Computed values

Compound & Symmetry & Case & Method & Remark & Result \\
\hline
ordered InAs$_{0.5}$Sb$_{0.5}$ & C222, #21 & -0.5% uniaxial strain along [100] & PET-OMat-S (machine-learned potential) & - & strain-induced change in total energy 0.300 meV atom⁻¹; uniaxial stress σ (positive in tension) -0.746 GPa \\
HfZrVTe$_{6}$ & P3m1, #156 & +4.5% uniaxial strain along [1-100] & PBE+D3(BJ) & doubtful & strain-induced change in total energy 9.385 meV atom⁻¹ \\
WO$_{3}$ & Pm$\bar{3}$m, #221 & +1% biaxial strain in the (001) plane & rSCAN & - & strain-induced change in total energy 5.340 meV atom⁻¹; direction-averaged in-plane stress σ$_{ip}$ (positive for tension) 6.667 GPa \\
HgZnS2 & P3m1 & -2.4% biaxial strain in the (0001) plane & PET-OMat-S+D3(BJ) (machine-learned potential) & - & strain-induced change in total energy 8.872 meV atom⁻¹; direction-averaged in-plane stress σ$_{ip}$ (positive for tension) -2.655 GPa \\